When As4 Mn1 Ru1 (P2/m, #10) is calculated with HSE (remark: doubtful: it includes the strain energy of another functional's geometry), the E_form is -0.31 eV/atom.

We ran r²SCAN on C1 Ca6 Mg2 N1 (P4/mmm, #123) (superlattice, 2/2 stacking) and found that its mass per unit volume is 1.991 g/cm^3, its avg. NN distance rNN is 2.731 angstrom, its length of lattice vector a is 5.092 angstrom, its lattice parameter c is 20.27 angstrom, its mean N–neighbor distance (6 nearest neighbors) is 2.519 angstrom and its mean C–neighbor distance (6 nearest neighbors) is 2.565 angstrom.

When Mn1 Nb1 V1 Zr1 (Pmma, #51) (superlattice, 2/2 stacking) is calculated with MACE-MPA-0 (machine-learned potential), the isotropic shear modulus μ (Hill approximation) is 37.85 GPa, the E_VRH is 105.5 GPa, the isotropic Poisson ratio (VRH) is 0.393, the vL (polycrystal) is 5.378 km s⁻¹, the speed of sound (shear waves, polycrystal) is 2.257 km s⁻¹ and the elastic Debye temperature θD is 300.3 K.

We ran HSE on Mg1 S2 Zn1 (P3m1, #156) (superlattice, 3/3 stacking) and found that its atomic volume is 21.3 Å³/atom.

When C3 Mg1 Zn1 (P2/m, #10) (superlattice, 1/1 stacking) is calculated with r²SCAN, the mean Mg–neighbor distance (6 nearest neighbors) is 2.343 angstrom and the mean Zn–neighbor distance (6 nearest neighbors) is 2.312 angstrom.

When Pt2Mg3Ag3 (R-3m) (1 + 1 superlattice) is calculated with r²SCAN, the E_form is -0.36 eV/atom.

When Al2 As1 Sb1 (P-6m2, #187) (superlattice, 1/1 stacking) is calculated with LDA (remark: doubtful: it includes the strain energy of another functional's geometry), the E_form is -0.12 eV/atom.

When ZrRu2Si2 (I4/mmm) is calculated with AM05, the N(E) within ~0.4 eV of EF is 0.451 states/eV per atom.

We ran mBEEF on Eu2 Ge1 Si1 Zn2 (P-6m2, #187) (superlattice, 1/1 stacking) and found that its magnetic moment per atom is 2.34 μ_B/atom.

When Ge1 Hf2 N4 O2 Zr1 (P4mm, #99) (superlattice, 1/1 stacking) is calculated with r²SCAN, the calculated electronic band gap is 0.22 eV.

When Al1 Ga1 N2 (P3m1, #156) (superlattice, 3/3 stacking) is calculated with LDA, the atomic volume is 10.9 Å³/atom.

We ran AM05+U on Fe1 O2 Sr1 (Cmcm, #63) and found that its calculated electronic band gap is 1.74 eV.

We ran PET-MAD-S 1.6 (machine-learned potential) on Al2 As2 In1 N1 (P3m1, #156) and found that its bulk modulus is 82 GPa.

We ran BEEF-vdW on a nanosheet of zinc metastannate (ZnSnO3) (2L, θ = 180°, O aligned over a deeper O atom) and found that its adhesion energy between the two layers is 0.187 J/m2.

When Ca1 Mg1 O6 Sn2 (C2/m, #12) (superlattice, 2/2 stacking) is calculated with HSE, the calculated electronic band gap is 3.96 eV.

We ran GGA-PBEsol on NaTmSe2 (R-3m) and found that its mass per unit volume is 5.900 g/cm^3, its avg. NN distance rNN is 2.868 angstrom, its length of lattice vector a is 4.073 angstrom, its lattice parameter c is 20.56 angstrom and its mean Se–neighbor distance (6 nearest neighbors) is 2.912 angstrom.